Q: What does r2SCAN meta-GGA give for BaCu2Ga2Al in Cmcm?
A: The CIELAB lightness L* is 81, the a* coordinate in CIELAB color space is 0.00, the b* (CIELAB color) is 0.00 and the CIELAB chroma C* is 0.00.

Q: What does r2SCAN meta-GGA give for La2Pt4In3Sn in P-4m2?
A: The distance between the nearest platinum and indium atoms is 2.60 Å, the distance between the nearest platinum and tin atoms is 2.69 Å and the distance between the nearest lanthanum and platinum atoms is 3.41 Å.

Q: What does r2SCAN meta-GGA give for CaLaAg2 in Fm-3m?
A: The single-crystal elastic constant C11 is 71.5 GPa, the single-crystal elastic constant C12 is 39.5 GPa and the single-crystal elastic constant C44 is 23.0 GPa.

Task: estimate the r²SCAN+rVV10 result for K2Cd(SeCN)4·2H2O in C2/c.
Answer: conduction-band effective mass 0.92 m₀

Task: estimate the r²SCAN+rVV10 result for KPtPaTe3 in Cmcm.
Answer: energy separation between the two highest valence bands 0.06 eV

Q: What does r2SCAN meta-GGA give for ordered RuGe0.5Si0.5 in P4/mmm?
A: The mean atoms-in-molecules (AIM) basin volume for Ru is 15.1 Å³, the mean atoms-in-molecules (AIM) basin volume for Ge is 11.8 Å³ and the mean atoms-in-molecules (AIM) basin volume for Si is 9.9 Å³.

Task: estimate the r2SCAN meta-GGA result for CeAgPb in P6_3mc.
Answer: N_5d(EF) of Ce in states/(eV·Ce atom) 0.055, N_4f(EF) of Ce in states/(eV·Ce atom) 0.030, N_4d(EF) of Ag in states/(eV·Ag atom) 0.005, N_6s(EF) of Pb in states/(eV·Pb atom) 0.00 and N_6p(EF) of Pb in states/(eV·Pb atom) 0.025

Task: estimate the r²SCAN+rVV10 result for C14H14N2O6Sn in C2/c.
Answer: mean atoms-in-molecules (AIM) basin volume for N 13.5 Å³, mean atoms-in-molecules (AIM) basin volume for H 5.7 Å³, mean atoms-in-molecules (AIM) basin volume for Sn 14.3 Å³, mean atoms-in-molecules (AIM) basin volume for C 9.3 Å³ and mean atoms-in-molecules (AIM) basin volume for O 16.9 Å³

Q: What does r2SCAN meta-GGA give for Ba4MgAg in P4/mmm?
A: The imaginary part of the interband dielectric function at 3 eV is 6.1 and the imaginary part of the interband dielectric function at 5 eV is 2.4.

Task: estimate the r²SCAN+U+rVV10 result for Cs3NiBr5 in C2/m.
Answer: atomic volume 37.6 Å³/atom

Q: What does r²SCAN with spin–orbit coupling give for SrCa3Ti4O12 in Pm?
A: The hole-band spin splitting is 0.00 meV, the spin-splitting energy ΔE (CB) is 0.00 meV and the k-linear conduction-band spin-splitting coefficient is 0.09 eV Å.

Q: What does r²SCAN with spin–orbit coupling give for Na2CuF6 in P2_1/c?
A: The MAE per unit volume is 0.036 MJ/m³ and the MAE is 0.025 meV per magnetic atom.